First-principles data

InAlGe$_2$O$_7$ (space group Imma)
functional: TM
remark: doubtful: the cell and its end members may not have kept one structure
energy relative to the composition-weighted average of In$_2$Ge$_2$O$_7$ and Al$_2$Ge$_2$O$_7$ in their Fd$\bar{3}$m forms: -5.924 meV/atom